Simulation summary

Crystal & Symmetry & Theory & Shear modulus G [GPa] & E-modulus [GPa] & Lateral contraction ratio ν & Mass density [g/cm3] & K [GPa] & Universal anisotropy index (5G_V/G$_{R}$ + K$_{V}$/K$_{R}$ − 6) \\
\hline
Rh$_{3}$Y$_{2}$Zr & #164 & r2SCAN & 33.2 & 91.9 & 0.38 & 8.33 & 132 & 0.22 \\
CoGe$_{2}$Sc$_{2}$ & #12 & r2SCAN & 68.6 & 171 & 0.24 & 5.75 & 111 & 0.07 \\
VNi5 & C2/m & r2SCAN & 100 & 263 & 0.31 & 8.90 & 233 & 1.1 \\
Al$_{4}$Ga$_{2}$Sr & #65 & r2SCAN & 25.0 & 65.9 & 0.32 & 4.02 & 59.0 & 0.74 \\
RbLi2ScBr6 & R-3 & r2SCAN+rVV10 & 8.2 & 20.9 & 0.27 & 3.28 & 14.7 & 1.5 \\
BiMnPt$_{5}$ & #123 & r2SCAN & 59.1 & 159 & 0.35 & 16.8 & 172 & 0.44 \\
La4SbAsSe2 & P2/m & r2SCAN+rVV10 & 38.6 & 97.6 & 0.26 & 6.27 & 68.9 & 1.7 \\
Ba$_{4}$LaO$_{12}$Pd$_{3}$ & #12 & r2SCAN & 35.9 & 96.5 & 0.34 & 6.47 & 101 & 0.59 \\
ordered W$_{0.5}$Mo$_{0.5}$S$_{2}$ & #164 & r2SCAN+rVV10 & 41.4 & 101 & 0.22 & 6.24 & 40.9 & 5.9 \\
SrCo2Ga2 & I4/mmm & r2SCAN & 37.0 & 90.8 & 0.23 & 6.23 & 54.1 & 0.84 \\
La6FeIn2 & I4/mmm & r2SCAN & 20.2 & 51.0 & 0.26 & 6.53 & 35.3 & 0.20 \\
AuGaLaNi$_{3}$ & #10 & r2SCAN & 50.7 & 135 & 0.33 & 10 & 131 & 0.47 \\
Cs$_{2}$PaS$_{4}$Tl & #10 & r2SCAN+rVV10 & 18.0 & 45.8 & 0.27 & 5.39 & 33.2 & 0.60 \\
GaSc$_{4}$Se$_{2}$Te & #10 & r2SCAN & 42.7 & 107 & 0.26 & 5.06 & 73.9 & 0.82 \\
Ga$_{2}$LaNiZn & #44 & r2SCAN & 40.0 & 105 & 0.31 & 7.19 & 90.0 & 0.67 \\
F$_{5}$KLiTm & #14 & r2SCAN & 30.7 & 78.9 & 0.28 & 4.92 & 59.4 & 0.30 \\
BaMgCuSn2 & I-4m2 & r2SCAN & 28.7 & 71.9 & 0.25 & 5.80 & 48.5 & 0.04 \\
CuHf$_{3}$O & #63 & r2SCAN & 82.8 & 214 & 0.29 & 13 & 169 & 0.25 \\
B$_{4}$Rh$_{8}$Zn$_{5}$ & #65 & r2SCAN & 86.5 & 229 & 0.32 & 9.78 & 216 & 0.28 \\
V$_{5}$Zn & #65 & r2SCAN & 59.5 & 155 & 0.30 & 6.46 & 130 & 0.64 \\
SSiTi & #129 & r2SCAN & 98.7 & 239 & 0.21 & 4.02 & 136 & 0.14 \\
Ca2Mg3Ir & P63/mmc & r2SCAN & 20.7 & 54.7 & 0.32 & 4.11 & 49.6 & 0.29 \\
Ba2Ir2As2N & P-1 & r2SCAN & 30.8 & 81.1 & 0.32 & 8.66 & 72.6 & 1.6 \\
Cs$_{2}$PdSb$_{2}$ & #63 & r2SCAN+rVV10 & 8.7 & 22.7 & 0.30 & 5.32 & 18.5 & 0.69 \\